Computed values

MgHg2Zn3Te6 [Pmm2]
functional: PET-OMat-S (machine-learned potential)
heat of formation: -0.42 eV/atom